compound & space group & case & method & remark & result & experiment \\
\hline
GaAuS$_2$ & P3m1, #156 & - & PBE & - & theoretical band gap E$_g$ 0.00 eV & - \\
HfGeO$_4$ (hafnium germanate) & I$\bar{4}$m2, #119 & - & AM05 & - & lowest Γ-point phonon frequency excluding acoustic modes (imaginary reported as negative) 145.7 cm^-1; mean electronic dielectric constant ε$_∞$ 4.200; static refractive index n(0) averaged over directions 2.049; optical anisotropy Δn (n$_e$ − n$_o$) 0.012 & - \\
Cu$_2$SrS$_2$ & I4/mmm, #139 & - & GW (G₀W₀@PBE) & - & theoretical direct band gap 1.698 eV & - \\
CaMg$_2$N$_2$ (calcium magnesium nitride) & P$\bar{3}$m1, #164 & - & r²SCAN+D4 & - & Debye temperature Θ$_D$ from the average sound velocity 741.2 K & - \\
Co$_6$MoTa & P4/mmm, #123 & under an applied pressure of 10 GPa & PBEsol & - & average DOS within approximately ±0.2 eV of the Fermi level 0.891 states/eV per atom & - \\
GdScO$_3$ (gadolinium scandate) & P3m1, #156 & - & PBE & - & largest local magnetic moment (spin contribution) 6.761 μB & - \\
BaMnPbAs & Imm2 & - & PBE & - & crystal density 6.871 g/cm³; nearest-neighbor distance averaged over all atoms 2.928 Å; unit-cell edge length a 4.125 Å; b-axis lattice constant 4.369 Å; unit-cell parameter c 25.45 Å; mean radius of the first coordination shell around the arsenic site 3.071 Å & - \\
V2SSe2 & P-3m1 & at 3 GPa & PBE+D3(BJ) & - & volume 17.6 Å3/atom & - \\
GeBi$_2$Sb$_2$Te$_7$ & P3m1, #156 & - & HSE06@PBE & doubtful: the step to a band edge, which was taken from another method's bands, may not hold here & theoretical band gap E$_g$ 0.46 eV & - \\
PbSiGe2 & P2 & - & LDA & - & ΔE$_f$ 0.31 eV per atom & - \\
Al$_4$Ni$_3$Rh & P4/mmm, #123 & - & MS2 & doubtful: it includes the strain energy of another functional's geometry & ΔE$_f$ -0.73 eV per atom & - \\
zinc-blende aluminum phosphide & F$\bar{4}$3m, #216 & biaxially strained by +1% in the (111) plane & GFN1-xTB (tight binding) & - & energy difference ΔE with respect to the unstrained lattice 1.811 meV per atom; mean in-plane normal stress in the tension-positive convention 1.351 GPa & - \\
GaBi (gallium bismuthide) & P6$_3$/mmc, #194 & - & PBE & - & ΔE$_f$ 0.11 eV per atom & - \\
HfSrSe$_6$ & - & two-dimensional (2D) nanosheet & PBE & doubtful & WF 4.75 eV & - \\
Cr$_{17}$Tb$_2$B$_2$ & C2/m, #12 & - & PBE & - & ΔE$_f$ 0.15 eV per atom & - \\
PtTiS$_2$Se$_2$ & P$\bar{3}$m1, #164 & - & r²SCAN+rVV10 & - & volume 20.8 Å3/atom & - \\
MoSSe & P6$_3$mc, #186 & uniaxial strain ε = +0.8% along [1$\bar{1}$00] & LDA & - & volume 18.1 Å3/atom & - \\
rock-salt lithium fluoride & - & - & PBEsol & - & theoretical direct band gap 8.691 eV & band gap 13.6 eV (direct) \\
Ga$_5$InP$_6$ & Cm, #8 & - & PBEsol & - & ΔE$_f$ -0.35 eV per atom & - \\
InScN$_2$ & P4/mmm, #123 & uniaxial strain ε = -3% along [110] & HSEsol & - & theoretical band gap E$_g$ 1.72 eV & - \\
W$_2$SeTe$_3$ & P3m1, #156 & biaxially strained by -0.8% in the (0001) plane & PBE+D3(BJ) & - & unit-cell edge length a 3.415 Å; unit-cell parameter c 13.54 Å; crystal density 10.07 g/cm³; nearest-neighbor distance averaged over all atoms 2.660 Å; shortest W–neighbor distance in the first coordination shell 2.554 Å; longest W bond length in the first coordination shell 2.720 Å & - \\
W$_4$S$_5$Se$_3$ & Pm, #6 & Pm-ordered, unlike-pair fraction 35% & MACE-MPA-0+D3(BJ) (machine-learned potential) & - & total energy with respect to the Pm configuration with 45% unlike-atom pairs 0.319 meV per atom & - \\
CuWO3 & Pm-3m & - & PBE & - & average DOS within approximately ±0.2 eV of the Fermi level 0.239 states/eV per atom; G$_H$ 42.06 GPa; polycrystalline Young's modulus (Hill) 118.8 GPa; c$_{11}$ 444.2 GPa; c$_{12}$ 116.0 GPa; c$_{44}$ 8.35 GPa & - \\
CdSnP2 & P-4m2 & at 2 GPa & PBEsol & doubtful: the gap is so narrow that the bands may be crossed or inverted & theoretical direct band gap 0.073 eV & CdSnP2 (chalcopyrite, I-42d) at ambient pressure: band gap 1.17 eV (direct, lowest interband transition A) \\